GGA-PBEsol predicts that the (110) surface of Ta2MoCo (Fm-3m) (8.9 Å film) has a workfunction of 4.29 eV.

LDA gives a neutral sulfur antisite on the tungsten site (S_W) (next to 6 S) in WSSe (P-6m2, No. 187) (24-atom cell, from the pure elements) (remark: doubtful: it includes the strain energy of another functional's geometry) an E_form of 5.03 eV.

Measurements on undoped Sc2O3 (Ia-3) find a band gap of 6.0 eV (approximate). LDA gives a nitrogen dopant on an oxygen site (N_O) (6-fold site) in Sc2O3 (P-3m1, No. 164) (16.7% N) (remark: doubtful: the moment doesn't fit the electron count, so bands are partly filled on this k-mesh) a computed largest spacing between adjacent energy levels near the Fermi level of 2.697 eV and a computed HOMO-LUMO energy gap ΔEHL of 0.000 eV.

Measurements on bulk ZnSe0.5Te0.5 (alloy, F-43m) find a band gap of 2.3 eV. HSE predicts that the (11-20) surface of Zn2SeTe (R3m) (8.3 Å film) has a computed min. direct gap of 2.680 eV.

PET-OMAD-S (machine-learned potential) predicts that a neutral niobium vacancy defect (v_Nb) in NbW4 (I4/mmm, No. 139) (25-atom cell, Nb-rich) has an E_form of 4.28 eV.

GGA-PBEsol gives MnP-type PdGe (001) (6.2 Å film) a mean nearest-neighbour (NN) spacing of 2.473 Å, an extent of the slab's atomic coordinates along the surface normal of 4.988 Å and a closest atom–atom distance of 2.462 Å.

PBE0@PBE predicts that Al2GaB3N3P3 (10-10) (P31m, No. 157) (4.8 Å film) has an ionization potential (IP) of 6.33 eV.

LDA predicts that a neutral Co vacancy (site 1 of 2) in Co3NiSi8 (C2/m) (36-atom cell) has a density of states within about 0.4 eV of the Fermi energy of 0.249 states/eV per atom.

GGA-PBEsol predicts that a neutral selenium vacancy defect (v_Se) in CdZn2S2Se (P3m1, No. 156) (24-atom cell, from the pure elements) has an E_form of 3.52 eV.

GGA-PBE predicts that ordered Si0.75Ge0.25 (P-4m2, No. 115) has a highest zone-center phonon frequency of the computed cell of 482.7 cm-1 and a mixing energy relative to Si and Ge in the Fd-3m structure of 16.01 meV/atom.

HSE03 gives Li3AgCl3Br (I4mm) a computed min. direct gap of 4.553 eV.

PBE+D3(BJ) gives a neutral Ge vacancy in GeSn3 (P2/m) (32-atom cell) a density of states within about 0.4 eV of the Fermi energy of 0.229 states/eV per atom.